Task: estimate the TASK result for nitrogen on the oxygen site near the interface of a-Al2O3 on a-InGaZnO4 (6.5 Å into the amorphous InGaZnO4 from interface 1) (remark: one site in one model; shallow levels aren't counted; includes a wider rearrangement of the stack; a lower state of another sort isn't counted; its depth differs with its charge).
Answer: equilibrium charge state for EF = E_VBM of a-InGaZnO4 7 e

Q: What does HISS give for zinc on the silicon site near the interface of a-SiO2 on a-InGaZnO4 (5.3 Å into the amorphous SiO2 from interface 1, at a site bonded to 4 O) (remark: one site in one model; shallow levels aren't counted)?
A: The equilibrium charge state for EF = E_VBM of a-InGaZnO4 is 0.00 e and the q(EF = E_CBM), a-InGaZnO4 is -2 e.

Task: estimate the TASK result for Ga on Hf's site near the interface of amorphous HfO2 on amorphous InGaZnO4 (0.6 Å into the amorphous HfO2 from interface 2, at a site bonded to 8 O) (remark: one site in one model; shallow levels aren't counted).
Answer: equilibrium charge state for EF = E_VBM of a-InGaZnO4 1 e and q(EF = E_CBM), a-InGaZnO4 -1 e